Simulation summary

HSE06 hybrid DFT predicts that monoclinic Cd₂SbAs (P2₁/c) has a calculated band gap of 0.44 eV.